Simulation summary

At the optB88-vdW level, Zn7MgO8 (Fm-3m, cubic) (remark: doubtful: it includes the strain energy of another functional's geometry) shows a mixing enthalpy with respect to Fm-3m ZnO and Fm-3m MgO of -1.029 meV/atom.
At the PBE+U level, ZnMgO2 (P4/mmm, tetragonal) (remark: doubtful: it includes the strain energy of another functional's geometry) shows a mixing enthalpy with respect to Fm-3m ZnO and Fm-3m MgO of -4.630 meV/atom.